Calculated properties

formula  space group  system  method  density of electronic states g(E) within roughly 0.4 eV on either side of the Fermi level [states/eV per atom]
tetragonal Ta3Nb4CN6  I4mm, #107  Sb replacing Nb (site 3 of 4), dopant: Sb, 12.5%  DFT-PBEsol  0.408